First-principles data

Q: What does optB86b-vdW give for SeI3 (space group No. 12)?
A: The chain–chain binding energy E_bind is 190 meV/Å and the single-chain energy per unit length above the bulk ground state is 190 meV/Å.

Q: What does r2SCAN+rVV10 give for aluminum thiophosphate (space group No. 112)?
A: The chain–chain binding energy E_bind is 119 meV/Å.